We ran DFT-HSE06 on a •N≡Ga3 dangling bond with an added F, near the interface of SiO2 on polar-face GaN (1.1 Å inside GaN from interface 2, SiO2/GaN on the (000-1) N face) (remark: one site in one model) and found that its net spin moment (charge state +1) is 1 μB, its length of the F atom's shortest bond, to N (charge state +1) is 1.438 Å, its intrinsic atomic orbital (IAO) charge of the F atom (charge state +1) is -0.20 e and its largest Hirshfeld spin of one atom, on O (charge state +1) is 0.74 μB.